Q: What does r²SCAN+rVV10//rev-vdW-DF2 give for CH3CH(CH3)NH2(ads) → CH3CH(CH3)NH(ads) + H(ads) on NiSi(111) with mixed Ni/Si termination (remark: the same calculation in rev-vdW-DF2 missed its lab check)?
A: The reaction barrier measured from the adsorbed reactant is 0.85 eV and the apparent activation barrier, referenced to the gas-phase reactant is -0.95 eV.